formula  symmetry  case  functional  remark  result  observed
CaZrMoO₆ (calcium zirconium molybdenum oxide)  P312, no. 149  -  LAK  doubtful  hole mass (harmonic mean over directions) 3.795 m_e  -
Al₄Sb₃Bi  P-4m2, no. 115  -  PW91  -  hole mass (harmonic mean over directions) 0.110 m_e  -
B₄N₃P  Cm, no. 8  +1.5% equibiaxial strain in (001), other strain components zero  PBE  -  hole mass (harmonic mean over directions) 0.380 m_e; energy relative to the unstrained cell 7.059 meV/atom; mean in-plane stress, positive in tension 9.833 GPa  -
La₃YO₆ (lanthanum yttrium oxide)  Cm, no. 8  -  PBEsol  doubtful  hole mass (harmonic mean over directions) 2.192 m_e  -
Pb3ZrHf2O9  Amm2  -  SCAN  -  hole mass (harmonic mean over directions) 0.579 m_e  -
ScInGa2O6  Cm  -  PBE  doubtful  hole mass (harmonic mean over directions) 0.997 m_e  -
Tl4HfSnF12  P-3m1  -  LDA  doubtful  hole mass (harmonic mean over directions) 2.002 m_e  -
SiO2  P6422  +4.5% biaxial strain in the (0001) plane  PBE  doubtful  hole mass (harmonic mean over directions) 2.693 m_e  -
K2PdC2  P-3m1  -1.5% biaxial strain in the (10-10) plane  r2SCAN  doubtful  hole mass (harmonic mean over directions) 0.695 m_e  -
YSc2Al2N5  R3m  at 6 GPa  PBE  doubtful: the gap is so narrow that the bands may be inverted  hole mass (harmonic mean over directions) 0.435 m_e  -
InAlO₃ (indium aluminum oxide)  R3c, no. 161  -  PW91  -  hole mass (harmonic mean over directions) 2.717 m_e  -
SnZn₃O₄ (tin zinc oxide)  P3m1, no. 156  -  LDA  doubtful: the gap is so narrow that the bands may be inverted  hole mass (harmonic mean over directions) 0.966 m_e  -
Pb₂TiSnO₆ (lead titanium tin oxide)  P4/mmm, no. 123  -  SCAN  doubtful  hole mass (harmonic mean over directions) 1.422 m_e  -
Sn₂Ge₂Se₅S₃  -  2D slab, biaxial in-plane strain ε = +2.4%  PBEsol  -  hole mass (harmonic mean over directions) 0.393 m_e; energy relative to the unstrained cell 11.93 meV/atom; mean in-plane stress, positive in tension 2.032 N/m  -
baddeleyite-type titanium(IV) oxide  -  -  PBE  doubtful  hole mass (harmonic mean over directions) 2.520 m_e  TiO2 (anatase, I41/amd): hole mass = 0.8 m_e
InGaAlAs₃ (indium gallium aluminum arsenide)  Pmm2, no. 25  -  PBEsol  -  hole mass (harmonic mean over directions) 0.083 m_e  -
Ga₃ScO₆ (gallium scandium oxide)  R3, no. 146  -  rSCAN  -  hole mass (harmonic mean over directions) 1.886 m_e  -
defect chalcopyrite zinc selenogallate  I-4, no. 82  -  PBE  -  hole mass (harmonic mean over directions) 0.275 m_e  -
Hf₂Zr₂S₃Se₅  P3m1, no. 156  +1% (0001) biaxial strain  PW91  doubtful: the gap is so narrow that the bands may be inverted  hole mass (harmonic mean over directions) 0.261 m_e  -
ZnSiN₂ (zinc silicon nitride)  R3m, no. 160  -  r2SCAN  -  hole mass (harmonic mean over directions) 0.684 m_e  -
InB7N8  Imm2  -  PBE+D3(BJ)  doubtful: the gap is so narrow that the bands may be inverted  hole mass (harmonic mean over directions) 0.700 m_e  -
LaScO₃ (lanthanum scandium oxide)  P3m1, no. 156  -  PBEsol  -  hole mass (harmonic mean over directions) 2.012 m_e  -
AlAs (aluminium arsenide)  -  -1.6% (110) biaxial strain  GLLB-SC  -  hole mass (harmonic mean over directions) 0.291 m_e  -
ordered MoS₀.₅Se₁.₅  P-3m1, no. 164  -  rVV10  -  hole mass (harmonic mean over directions) 0.989 m_e  -
InGa₃Al₂N₆ (indium gallium aluminum nitride)  P3m1, no. 156  -2.4% (0001) biaxial strain  PBE  -  hole mass (harmonic mean over directions) 0.587 m_e; energy relative to the unstrained cell 16.91 meV/atom; mean in-plane stress, positive in tension -9.586 GPa  -
Na2PtO2  Immm  +2.4% biaxial strain in the (001) plane  LDA  doubtful  hole mass (harmonic mean over directions) 2.328 m_e  -
Hf₂N₂O  P-3m1, no. 164  -  r2SCAN  -  hole mass (harmonic mean over directions) 0.354 m_e  -
Li₃Te₄TaO₁₂  P1, no. 1  -  GLLB-SC  -  hole mass (harmonic mean over directions) 2.992 m_e  -
β-copper tetraiodomercurate  -  +2.4% (100) biaxial strain  GFN1-xTB (tight binding)  -  hole mass (harmonic mean over directions) 1.514 m_e; energy relative to the unstrained cell 3.315 meV/atom; mean in-plane stress, positive in tension 0.641 GPa  -
cubic perovskite CaSnO3  Pm-3m  -  RPBE  doubtful  hole mass (harmonic mean over directions) 1.103 m_e  -
PbZrS₃ (lead zirconium sulfide)  P4mm, no. 99  -  PBE  doubtful  hole mass (harmonic mean over directions) 0.627 m_e  -
Y2GeSiO7  Cm  -0.5% biaxial strain in the (010) plane  PBE  doubtful  hole mass (harmonic mean over directions) 3.040 m_e  -